First-principles data

Within r2SCAN, RbTl4F5 (space group I4/m) is found to have a formation enthalpy of -2.03 eV atom⁻¹.
Pa5Zr (space group C2/m) was studied in r2SCAN, where its formation enthalpy equals 0.01 eV atom⁻¹.
Within r²SCAN+rVV10, BaDy2Se4 (space group Pnma) is found to have a formation enthalpy of -2.32 eV atom⁻¹.
dicalcium ruthenate (space group I4/mmm) was studied in r2SCAN, where its formation enthalpy equals -2.33 eV atom⁻¹.
Within r2SCAN, FePt6Cu (space group Fm-3m) is found to have a formation enthalpy of -0.21 eV atom⁻¹.
Within r²SCAN+rVV10, TlS3Cl (space group P-1) is found to have a formation enthalpy of -0.43 eV atom⁻¹.
Sr4N2HBr (space group R-3m) was studied in r2SCAN, where its formation enthalpy equals -1.14 eV atom⁻¹.
Within r²SCAN+rVV10, C10H16Ag2Br4N4 (space group P2_1/c) is found to have a formation enthalpy of -0.18 eV atom⁻¹.
Ti2PdSn (space group P4/mmm) was studied in r2SCAN, where its formation enthalpy equals -0.51 eV atom⁻¹.
NbFeRuIr (space group Pmmm) was studied in r2SCAN, where its formation enthalpy equals -0.31 eV atom⁻¹.
Ca2Mg3In (space group R-3m) was studied in r2SCAN, where its formation enthalpy equals -0.27 eV atom⁻¹.
ScHf2TaCo8 (space group R3m) was studied in r2SCAN, where its formation enthalpy equals -0.21 eV atom⁻¹.